* YRu3B2 [P6/mmm, hexagonal]: r²SCAN shear modulus 112 GPa, Young's modulus 290 GPa
* NaErTe2 [R-3m]: r2SCAN+rVV10 (remark: 4f moments left out) net moment 0.00 μB per atom
* Ni3PtSi4 [P2_1/m, monoclinic], (001) slab, spin-restricted: r²SCAN surface energy 1.73 J/m²
* GeV3O9 [Cc, monoclinic], double counting: following, kelvin: 600: r2SCAN+DMFT at 600 K, paramagnetic paramagnet's largest lasting local moment along one axis by DMFT 0.83 μB
* CuGa2AsS2 [I-4m2, tetragonal]: DD-RSH-CAM with spin-orbit coupling computed excess of the least direct gap over the band gap by DD-RSH-CAM 0.00 eV
* Bi2OSe2 [P4/nmm, tetragonal]: strained cells' levels (r2SCAN, without spin-orbit coupling) holes' deformation potential 2.9 eV
* Y8C3N [R-3m, rhombohedral]: r2SCAN+rVV10 bulk modulus 70 GPa
* KCrV2O7 [P2/c]: Boltzmann equation in r2SCAN+U (remark: without scattering by spins) ratio of the best direction's lattice thermal conductivity to the worst's at 300 K by the Boltzmann equation in r2SCAN+U 4.98, lattice thermal conductivity in its worst direction at 300 K by the Boltzmann equation in r2SCAN+U 1.18 W/(m K), mean lattice thermal conductivity in r2SCAN+U at 300 K 3.88 W/(m K)
* BaIn4Se7 [Pmn2_1, orthorhombic]: AMSET without the carriers' screening of phonons (r2SCAN's bands fitted to HSE06's, with spin-orbit coupling) mobility of electrons at 900 K by AMSET 22 cm²/(V s), peak power factor with electrons at 900 K by AMSET 2.8 μW/(cm K²), Seebeck coefficient with 10¹⁹ electrons per cm³ at 900 K by AMSET -247 μV/K, peak figure of merit with electrons at 900 K for an assumed lattice 0.20, mobility of electrons at 900 K by AMSET along the second-best axis 21 cm²/(V s), rate at which polar phonons scatter electrons in the pure crystal at 900 K 302.8 per ps
* Cs2Ca2Be3F12 [P213]: DD-RSH-CAM with spin-orbit coupling computed band gap 13.98 eV
* MoMn3B4 [Pmm2, orthorhombic]: r²SCAN energy of formation -0.47 eV per atom
* ordered Mg0.25Zn0.75Se [P-43m, cubic]: HSE06 volume 23.9 Å³ per atom
* SrMgGe [Pnma, orthorhombic]: r²SCAN volume 25.8 Å³ per atom
* Li2MgSi [P-43m, cubic]: r²SCAN shear modulus 43 GPa, Young's modulus 98 GPa
* tetragonal rutile SnO2: r2SCAN+rVV10 bulk modulus 213 GPa [experimental value: bulk modulus 200 GPa (cassiterite, isothermal)]
* TlGaTe2 [I4/mcm, tetragonal]: r²SCAN density 6.92 g/cm³, energy above competing phases -68 meV/atom, cohesive energy 2.82 eV/atom